Simulation summary

a 4-atom Ru cluster on bare α-MoO3(010), lowest form found, unreacted with the surface; DFT (PBEsol) (remark: the same calculation in r2SCAN+rVV10 missed its lab check); energy per atom to break the cluster up completely into isolated adatoms on the surface 0.94 eV; formation energy per atom with respect to bulk metal 2.05 eV; energy released per atom on forming the adsorbed cluster from free gas-phase atoms (positive if exothermic) 5.72 eV; ΔE of fission into supported clusters of size 2 and 2 0.77 eV
Zn segregated at the fcc Ir Σ5 (210)[001] symmetric tilt GB, Ir-site substitution, solute areal density 1.21 nm⁻²; LAK + Landauer transport (remark: the same calculation in r2SCAN missed its lab check on pure metals' clean boundaries; may not be converged); additional specific resistance due to the solute 0.126 fΩ m²; resistance-area product 0.611 fΩ m²; electron reflection coefficient R (mean) 55.2 %; Landauer G/A 0.9042 ×10¹⁵ S/m²
decomposition of surface-bound CH₃NCH₂O to surface-bound CH₃NCH₂ and oxygen adatom on Cu(111); rev-vdW-DF2 (remark: not checked against measurements); reaction energy with each species adsorbed separately 0.24 eV
clean m-HfO₂(1̄11), surface Hf atom (bonded to 6 O, and to O of the adsorbate; 1.4 Å below the adsorbate-free surface's top heavy atom; one of 2 alike) beside reacted acetic acid (split into C2H3O2 (on Hf) and H (on O)), at a coverage of 0.76/nm²; r²SCAN+rVV10 (remark: other products may be lower); d_min(Hf–O) 2.06 Å; max. Hf-O bond distance 2.21 Å; r(Hf_surf–O_ads) 2.16 Å
tetragonal (P42/nmc) Hf₀.₅Zr₀.₅O₂ co-doped with 12.5 at.% In and 12.5 at.% Nb (cation basis), zero stress, one Hf₁₂Zr₁₂In₄Nb₄O₆₄ special quasirandom structure (SQS); DFT (PBEsol) (remark: not checked against measurements; the tetragonal cell is distorted, and is tetragonal only on average); calculated energy gap (counting any defect levels) 3.2 eV
ordered PbZr₀.₅Ti₀.₅O₃ (R3m), Al_Pb center, at the 3a Wyckoff position with 9 O nearest neighbours, average distance 2.77 Å; r²SCAN with HSE06 band edges + a polaron self-interaction correction (remark: the host's gap is unsure; this method missed its lab check); (0/+1) charge transition level above the VBM 3.17 eV; (0/+1) charge transition level below the CBM 0.70 eV
A15 Mo₃Ge (Pm3̄n); RPBE (remark: not checked against measurements); squared intraband plasma frequency in energy units, ħ²ω_p² 30.1 eV²
surface reaction MoOCl₄* + H* → MoOCl₃* + HCl* on the Si-terminated (112) surface of tetragonal MoSi₂; RPBE//rev-vdW-DF2 (remark: this method puts whole depositions too far uphill; the surface itself rearranges); reaction energy with each species adsorbed separately 0.65 eV
electron-induced dipolar dissociation (DD) of an isolated NiO molecule into Ni⁺ and O⁻; ωB97M-V//ωB97X-D3(BJ) (remark: not checked against measurements; unsure, as CCSD(T) disagrees; the double hybrid and the other functionals disagree); thermochemical onset at 0 K 9.68 eV
second intermediate in the aqueous cleavage of the B-O bond of B(OH)2-OSi(OH)3 (a cluster model of borosilicate glass) by H2PO4⁻, 3 further explicit waters, etchant at 1 mol/L, associative path; at this point: adduct; B3LYP-D4/C-PCM; internuclear distance of the scissile B–O bond to the leaving group 1.646 Å
vacant O site in amorphous InGaZnO₄, 168-atom supercell, sample 4; HISS (remark: a learned potential made the glass; not checked against measurements; the highest saddle's energy is only estimated); long-range migration barrier from the lowest-energy site, charge state +2 1.65 eV
ScAl₃ (Pm3̄m), Co substituting for Al at the (111) antiphase boundary, R = 1/2[11̄0]; DFT (r2SCAN); local magnetic moment on Co in the site adjacent to the fault plane 1.59 μ_B; local magnetic moment on Co in the bulk-like region away from the fault 1.60 μ_B
α-cristobalite SiO₂(101) terminated by 4.9 non-geminal single silanol groups per nm², reaction O-H* + SiMe3(NC4H8) → O-SiMe3* + pyrrolidine (first ligand exchange), 1.63 nm² surface cell; RPBE//r²SCAN+rVV10 (remark: r2SCAN+rVV10 missed its lab check on barriers; a higher saddle may lie on the way; a lower path may exist; the by-product is still bonded); E_b,rev referenced to the adsorbed products -0.02 eV
amorphous Si₃N₄ with 4.3 NH₂ and 4.3 NH per 100 Å² of surface, reaction [C6H5S]* + HfCl4 → Cl* + [C6H5S]HfCl3 at a full inhibitor layer of benzenethiol (bound by PhSH + NH2* → C6H5S* + NH3; 3.4 per nm²), less one molecule per cell,, lateral cell area 1.16 nm², under 10 Pa of gas; transition-state theory on optB88-vdW//r²SCAN+rVV10 (remark: not checked against measurements; an unconfirmed saddle; its edge-sharing tetrahedra may be unusually reactive; one patch of a glass that a learned potential made; the slab has a lower form; with estimated vibrations); log10 of the net rate per site in s⁻¹ at 150 °C, for this reaction in the absence of competing ones -8.7; log10 of the net rate per site in s⁻¹ at 250 °C, for this reaction in the absence of competing ones -5.9; log10 of the net rate per site in s⁻¹ at 350 °C, for this reaction in the absence of competing ones -5.2
(3 NH₂ + 1 NH₃) per 4 top Al atoms on AlN(0001), bis(ethylbenzene)molybdenum adsorbed, 1.00 nm² supercell; r²SCAN+rVV10 (remark: the polar slab has an unscreened field); shortest H(molecule)–H(surface) distance 2.07 Å; net Bader charge on the adsorbed molecule -0.02 e
the gas-phase dissociative electron attachment e⁻ + MgCp(SMe) → Mg(SMe) + Cp⁻; r²SCAN-D4//ωB97X-D3(BJ) (remark: not checked against measurements); thermochemical onset at 0 K 1.73 eV